w-AlN with Zn at 18.8% of the metal sites and charge-balancing vacancies at 6.25% of the N sites, fully relaxed Al39Zn9N45 supercell, one special quasi-random structure by r2SCAN meta-GGA -> ε_11^S (static, ⊥ c) 7.96, c-axis static dielectric constant, strain-clamped 9.71
w-GaN:La with La at 25% of cation sites, fully relaxed Ga36La12N48 supercell, one special quasi-random structure by r2SCAN+rVV10 (remark: not checked against measurements) -> ε_11^S (static, ⊥ c) 14.72, c-axis static dielectric constant, strain-clamped 17.19
Zn and Hf co-doped wurtzite AlN (8.33% and 8.33% of cation sites, respectively), (0001) film, -2% epitaxial strain, one Al40Zn4Hf4N48 SQS supercell by r2SCAN meta-GGA (remark: not checked against measurements) -> ε_11^S (static, ⊥ c) 8.31, c-axis static dielectric constant, strain-clamped 10.83
In and La co-doped wurtzite AlN (4.17% and 4.17% of cation sites, respectively), fully relaxed Al44In2La2N48 supercell, one special quasi-random structure by HSE06 hybrid DFT -> ε_11^S (static, ⊥ c) 8.63, c-axis static dielectric constant, strain-clamped 10.18
columnar-ordered In-substituted wurtzite AlN (In on 16.7% of cation sites, filled columns parallel to the c axis), fully relaxed Al40In8N48 supercell by r2SCAN meta-GGA -> ε_11^S (static, ⊥ c) 8.44, c-axis static dielectric constant, strain-clamped 9.93
wurtzite AlN with Li on 2.08% of the cation sites and Hf on 4.17% of the cation sites, stress-free, one quasi-random Al45Hf2LiN48 cell by r2SCAN+rVV10 -> ε_11^S (static, ⊥ c) 8.06, c-axis static dielectric constant, strain-clamped 9.84
Be and Ti co-doped wurtzite GaN (12.5% and 12.5% of cation sites, respectively), fully relaxed Ga36Be6Ti6N48 supercell, one special quasi-random structure by r2SCAN meta-GGA (remark: not checked against measurements) -> ε_11^S (static, ⊥ c) 11.02, c-axis static dielectric constant, strain-clamped 13.28
oxygen-doped wurtzite Al0.83Sc0.17N (12.5% of the anion sites) with 4.17% compensating cation vacancies, fully relaxed Al38Sc8N42O6 supercell, one special quasi-random structure by r2SCAN+rVV10 -> ε_11^S (static, ⊥ c) 8.22, c-axis static dielectric constant, strain-clamped 12.53
oxygen-doped wurtzite Al0.75Sc0.25N (6.25% of the anion sites) with 2.08% compensating cation vacancies, (0001) film, +1% epitaxial strain, one Al35Sc12N45O3 SQS supercell by r2SCAN+rVV10 (remark: not checked against measurements) -> ε_11^S (static, ⊥ c) 9.00, c-axis static dielectric constant, strain-clamped 11.96
wz-AlN with Zr and compensating vacancies on 6.25% and 2.08% of the cation lattice sites, respectively, fully relaxed Al44Zr3N48 supercell, one special quasi-random structure by DFT (PBEsol) -> ε_11^S (static, ⊥ c) 8.88, c-axis static dielectric constant, strain-clamped 12.58
Ca and Zr co-doped wurtzite AlN (16.7% and 16.7% of cation sites, respectively), fully relaxed Al32Ca8Zr8N48 supercell, one special quasi-random structure by HSE06 hybrid DFT -> ε_11^S (static, ⊥ c) 10.00, c-axis static dielectric constant, strain-clamped 14.18
wurtzite AlN with Sc on 50% of the cation sites, with the dopants confined to every second basal plane, stress-free, Al24Sc24N48 cell by r2SCAN+rVV10 -> ε_11^S (static, ⊥ c) 10.53, c-axis static dielectric constant, strain-clamped 12.13